[r2SCAN] Y₂ScSi₂ (P4/mbm): maximum on-site magnetic moment = 0.18 Bohr magnetons, saturation magnetization = 0.06 T, magnitude of the spin polarisation of the Fermi-level density of states = 14 %, E(lowest non-FM order) − E(FM) = 16 meV per magnetic atom
[r²SCAN+U, harmonic] rubidium hexafluorotitanate (P3̄m1), element: Ti: minimum Γ-point optical phonon frequency using r2SCAN with a Hubbard U correction (imaginary modes negative) = 73 cm⁻¹, ω_max(Γ) (r2SCAN+U, no LO-TO splitting) = 595 cm⁻¹, wavenumber of the softest cell-doubling mode from r²SCAN+U (negative when imaginary) = 52 cm⁻¹, largest imaginary phonon frequency (r2SCAN+U, reported as negative, 0 if none) = 0 cm⁻¹, maximum phonon frequency ω_max calculated with r²SCAN+U = 664 cm⁻¹, average vibrational frequency from r2SCAN with a Hubbard U correction = 241 cm⁻¹
[r2SCAN] NaYSnS4 (P4122): volume = 25 Å³/atom
[HSE06] KBPO4F (Cc): calculated VBM–CBM gap = 8.4 eV